At the r²SCAN shifted to the HSE06 gap level, KAm(NH₂)₄ (C2/c) shows a refractive index at 589 nm nearly parallel to a* of 1.66, a real part of the refractive index for E ∥ b at 589 nm of 1.75 and a refractive index at 589 nm at 10° to the c axis of 1.86.
According to r²SCAN+rVV10 shifted to the HSE06 gap, manganese disulphide (P3̄m1) has a n∞ of 3.79, an optical dielectric constant of 14.3, a n at 589 nm of 4.12, a long-wavelength birefringence of 0.961, a Δn(589 nm) of 0.750 and an absorption threshold for vertical transitions at α = 1 μm⁻¹ of 1.13 eV. In the lab, MnS2 (hauerite, Pa-3) shows a refractive index of 2.69 (single crystal, at 671 nm, lithium light). In the lab, MnS2 (hauerite, pyrite type, Pa-3) shows an electronic permittivity of 6.139 (infrared spectrum).
According to r²SCAN+U, Rb₃MnO₄ (C2) has an average volume of rubidium atoms by Bader partitioning of 27.6 Å³, an average volume of manganese atoms by Bader partitioning of 8.0 Å³ and an average volume of oxygen atoms by Bader partitioning of 18.9 Å³.
At the DFT (r2SCAN) level, Zr₅RuSb₃ (P6₃/mcm) shows a mean interband ε″ (800–2500 nm) of 37.
At the r²SCAN+rVV10 level, BaCuAs (P6̄m2) shows an enthalpy of formation of -0.91 eV atom⁻¹.
According to DFT (r2SCAN), NaBiGeO₄ (Pnma) has a calculated SOC-corrected minimum direct gap of 2.85 eV.
According to DFT (r2SCAN), Zn₃Ta₁₄S₂₄ (P1) has an average volume of zinc atoms by Bader partitioning of 13.3 Å³, an average volume of tantalum atoms by Bader partitioning of 13.4 Å³ and an average volume of sulfur atoms by Bader partitioning of 21.6 Å³.
According to DFT (r2SCAN), Mg₅Ti (Pmma) has a bulk modulus B0 of 46 GPa.
At the DFT (r2SCAN) level, MgPdAu (Cm) shows an elastic constant C11 of 179 GPa, an elastic constant C12 of 109 GPa, an elastic constant C13 of 80.9 GPa, an elastic constant C22 of 169 GPa, an elastic constant C23 of 94.7 GPa and an elastic constant C33 of 206 GPa.
According to r²SCAN+U, FeAu2ScO6 (C2/c) has an average volume of iron atoms by Bader partitioning of 8.8 Å³, an average volume of gold atoms by Bader partitioning of 16.8 Å³, an average volume of scandium atoms by Bader partitioning of 8.5 Å³ and an average volume of oxygen atoms by Bader partitioning of 12.0 Å³.
According to r²SCAN+rVV10, NaNdTe2 (R-3m) has an electron effective mass for density of states calculations of 1.2 mₑ, a NC (300 K) of 3.1e+19 per cm³, an energy distance from the lowest conduction band to the next of 2.12 eV, a hole effective mass mp* of 0.66 mₑ, a valence band DOS mass of 1.3 mₑ and an effective valence band density of states (300 K) of 3.6e+19 per cm³.
At the r²SCAN+rVV10 level, AgBiSbS₄ (Imma) shows a bare Drude plasma energy of 1.95 eV, a lowest principal unscreened plasma frequency of 1.79 eV, an energy of the lowest-lying plasmon of 16.75 eV, an αs (opaque sample) of 69 %, a visible light transmittance of a 10 nm film of 54 % and an energy width ΔE of the hyperbolic window of 0.00 eV.